First-principles data

formula; space group; system; theory; near-Fermi-level density of states (DOS, window half-width ≈ 0.4 eV) [states/eV per atom]
WMoS2Te2; P21/m; Bi substituting for Mo, 1 in 4; vdW-DF3-opt2; 0.389
tetragonal Hf13Re2Te10; I4, #79; distant dopant pair; rVV10; 0.493
orthorhombic Y4CuSn8; Pmm2, #25; point defect Hf(Y) (site 3 of 4), 1 out of 8; DFT-PBEsol; 0.350
tetragonal Cs2AgPbCl6; I4/m, #87; -; BLYP; 0.153
monoclinic Zr2InS4; P2/m, #10; point defect V(S)^{×} (site 1 of 2), calculated in a cell of 28 atoms; hybrid DFT (HSE06); 0.307
monoclinic YSc4; C2/m, #12; point defect V(Sc)^{×}, calculated in a cell of 30 atoms; vdW-DF2; 1.867
rhombohedral ZrCu9In2; R-3m, #166; -; r2SCAN+SOC; 0.433
tetragonal NbMo5Ir2; P-4m2, #115; -; hybrid DFT (HSE06); 0.836